First-principles data

Hf4GaC2Te [P-6m2, #187] was studied in r2SCAN, where its mean Bader charge (Hf) equals 1.70 e, its mean Bader charge (Ga) equals -1.11 e, its mean Bader charge (C) equals -2.28 e and its mean Bader charge (Te) equals -1.15 e.
Within r2SCAN+U, Zn2CoTeO6 [C2/c, #15] is found to have a hole mass (along c) of 17 m_e and a hole mass (along b) of 26 m_e.